First-principles data

Formula & System & Theory & Remark & ¹¹B Fermi contact term A_iso [MHz] & A_dip(¹¹B) (A∥ = A_iso + 2A_dip) [MHz] \\
\hline
c-BN & Zn on B's site, charge +1, spin 1, about C3v symmetry, nucleus: B with 4 N at 1.56 to 1.57 Å, 2.78 Å from the atom with the most spin, mean of 6 alike & r2SCAN on HSE06 geometries & in a test radical the isotropic part was over 25% off the all-electron value & -2.18 & 0.20 \\